Calculated properties

Compound & Case & Theory & Remark & Vibrational frequency ν_min of He (lowest of 3 modes, fixed host) [cm^-1] & Middle of the three He normal-mode frequencies in a rigid host [cm^-1] & He vibrational frequency (frozen host, highest of three modes) [cm^-1] \\
\hline
an extra He atom in amorphous MoN & in one cell, at the most stable site, with nearby atoms N 2.13, N 2.22, N 2.23, Mo 2.28, N 2.28, Mo 2.68, Mo 2.73, Mo 2.85, Mo 2.88 Å away & DFT (r2SCAN) & a learned potential made the glass & 292 & 584 & 671 \\
an extra He atom in amorphous WN & in one cell, at the highest saddle of the easiest endless path, with nearby atoms W 1.76, N 1.79, N 2.05 Å away & DFT (r2SCAN) & a learned potential made the glass; no mode is imaginary here, as the unstable one also moves the host & 344 & 697 & 1300 \\